Li2PtSn [F-43m, #216]
functional: r²SCAN+SOC
volume: 15.6 Å³ per atom

MgRh2NiC [P4/mmm, #123], ε_biax = -1.6% in the (110) plane
functional: WC
volume: 12.1 Å³ per atom